Computed values

harmonic transition-state theory on r²SCAN+rVV10//rev-vdW-DF2 gives the reaction Mo(C2H4)Cl4* → MoCl4* + C2H4* on Mo(110) (remark: the same calculation in rev-vdW-DF2 missed its lab check on barriers; no saddle was found on the path) a log10 k_f(200 °C) in s⁻¹ of 7.2, a log10 k_f(300 °C) in s⁻¹ of 8.9, a log10 k_f(400 °C) in s⁻¹ of 10.1 and a log10 of the reverse rate constant in s⁻¹ at 300 °C, per site at unit coverages of -1.5.

harmonic transition-state theory on optB88-vdW//rev-vdW-DF2 gives HCHO(a) → CH2(a) + O(a) on the Ru(10-11) facet (remark: the same calculation in rev-vdW-DF2 missed its lab check on barriers) a log10 k_f(200 °C) in s⁻¹ of 6.7, a log10 k_f(300 °C) in s⁻¹ of 7.9, a log10 k_f(400 °C) in s⁻¹ of 8.7, a log10 of the reverse rate constant in s⁻¹ at 300 °C, per site at unit coverages of -0.5 and a base-10 logarithm of the reactive sticking coefficient at 300 °C of 0.0.